Computed values

We ran rev-vdW-DF2 on CH<sub>3</sub>CH(CH<sub>3</sub>)OH(ads) → CH<sub>3</sub>CH(CH<sub>3</sub>)O(ads) + H(ads) on Ru(0001) with 0.6 nm⁻² of preadsorbed para-cymene (1.59 nm² cell, cymene: p-cymene) and found that its length of the breaking O-H bond in the transition state is 1.42 Å, its imaginary frequency of the transition state (magnitude, rigid slab) is 1176 cm⁻¹, its Bader charge on the adsorbate in the transition state (net) is -0.37 e and its ZPE(TS) − ZPE(reactant state) is -0.24 eV.
We ran binary-encounter-Bethe (BEB) theory on G0W0 levels//ωB97X-D3(BJ) on gaseous TMDSO (name: 1,1,3,3-tetramethyldisiloxane) (remark: not checked against measurements) and found that its total electron ionization cross section at 100 eV is 20.6 Å², its total electron ionization cross section at 200 eV is 16.1 Å², its total electron ionization cross section at 500 eV is 9.31 Å² and its total electron ionization cross section at 1000 eV is 5.61 Å².
When the intermediate in the aqueous cleavage of the Si-O bond of Si(CH3)2(OH)-OSiH3 (a cluster model of a low-k organosilicate) by H2F3⁻ (3 further explicit waters, etchant at 1 mol/L, associative path; at this point: adduct) is calculated with B3LYP-D4/C-PCM, the Si–O(leaving group) distance is 1.846 Å, the new-bond length d(Si–F) is 1.819 Å and the new bond–leaving group bond angle is 172 degrees.
When Zn<sub>2</sub>SnO<sub>4</sub> (P<sub>4122</sub>) doped to 1.5×10²¹ cm⁻³ with W on the Sn sublattice (12.5% of sites) (periodic array of neutral dopants, at the undoped r2SCAN lattice, no spin-orbit coupling) is calculated with r2SCAN (remark: not checked against measurements; dopant states pin the Fermi level, so the carrier count is an estimate), the average energy of the third-lowest majority-spin W-d-derived state in the conduction band, referenced to the valence band maximum is 3.53 eV, the bottom of the third-lowest majority-spin W d level in the conduction band (above the valence band edge) is 3.49 eV, the top of the third-lowest majority-spin W d level in the conduction band (above the valence band edge) is 3.68 eV, the third-lowest majority-spin W-d level occupancy in the conduction band is 0.0 % and the share on W of the third-lowest majority-spin W d level in the conduction band is 72 %.